BaCdAg2Zn [F222] / HISS / DOS near EF (about ±0.2 eV) 0.428 states/eV per atom
GeSi5 [Imm2], uniaxial [010] strain of -2.25% / HSE06 / calculated band gap Eg 0.87 eV
Cs2KSc3Te6 [C2/m] / PET-MAD-S 1.6 (machine-learned potential) / volume per atom 35.1 Å3/atom
TiAu2Zn [I4/mmm], cell parameters taken from TiPd2Zn / PBEsol / DOS near EF (about ±0.2 eV) 0.689 states/eV per atom / average band velocity magnitude at EF 3.308 10⁵ m/s / isotropically averaged Drude plasma energy 4.046 eV / ωp (basal plane) 4.244 eV / intraband plasma frequency ωp (E ∥ c) 3.617 eV / ρ0λ averaged over transport directions 12.10 10⁻¹⁶ Ω m²